{"formula": "GeSiN2O", "sg": "No. 4", "case": "aluminum dopant on a silicon site (Al_{Si}), 1 in 6", "xc": "GGA-PBEsol", "net magnetic moment of the simulation cell (spin only) [Bohr magnetons]": 1, "maximum atom-resolved spin moment [Bohr magnetons]": 0.143}